When PrPt2B2C [I4/mmm] is calculated with r2SCAN, the 2p-projected electron count per C site in the occupied bands is 3.4 and the C 2p-band center vs. EF (occupied states) is -4.62 eV.
When CuTe2Zr [P2_1/m] is calculated with r2SCAN+rVV10, the total DOS at the Fermi energy calculated with SOC is 0.37 per eV per atom.
We ran r2SCAN on IrSnTm [P-62m] and found that its 5p-projected electron count per Sn site in the occupied bands is 2.8 and its Sn 5p-band center vs. EF (occupied states) is -3.28 eV.
When In3Na4O8Pd [C2/m] is calculated with HSE06, the largest absolute integrated magnetization in any Pd atomic sphere is 0.56 μ_B and the largest absolute integrated magnetization in any O atomic sphere is 0.15 μ_B.
When Mg8Ru [I4/mmm] is calculated with r2SCAN, the real relative permittivity (n² − k²) at 633 nm is -12 and the absorptive part ε2 of the complex permittivity for 633 nm light is 33.
We ran r2SCAN on AsNi2Te [P-6m2] and found that its 3d-projected electron count per Ni site in the occupied bands is 8.9, its Ni 3d-band center vs. EF (occupied states) is -2.18 eV, its 4s-projected electron count per As site in the occupied bands is 1.8, its As 4s-band center vs. EF (occupied states) is -11.42 eV, its 4p-projected electron count per As site in the occupied bands is 3.6 and its As 4p-band center vs. EF (occupied states) is -4.12 eV.
We ran r2SCAN+rVV10 on Ca3BiAs [Pmmn] and found that its shear modulus is 26.1 GPa, its Young's modulus (Y) is 64.7 GPa, its Poisson's ratio σ is 0.24, its mass density is 4.43 g cm⁻³, its bulk modulus −V(∂P/∂V) is 40.7 GPa and its elastic anisotropy index Aᵁ is 0.33.
When K3O7ScSi2 [P6_3/mmc] is calculated with r2SCAN, the B/G is 1.72, the longitudinal sound velocity is 7.86 km/s, the vt is 4.50 km/s, the vm is 5.00 km/s, the Debye temp. is 612 K and the κph,min is 1.6 W/m·K.
When Cu4ScY [Immm] is calculated with r2SCAN, the ratio of absorption cross-section to particle volume for a small sphere suspended in water at wavelengths of 400 to 700 nm is 27 μm²/μm³ and the ratio of absorption cross-section to particle volume for a small sphere suspended in water at wavelengths of 700 to 1350 nm is 3.2 μm²/μm³.
We ran r2SCAN+rVV10 on AgBr4Cs2Tl [Cmcm] and found that its volume is 36.9 A^3/atom.
When B2MnTa [Pnma] is calculated with r2SCAN, the volume is 9.8 A^3/atom.
When Mn3MoV4 [P4/mmm] is calculated with r2SCAN, the volume is 13.6 A^3/atom.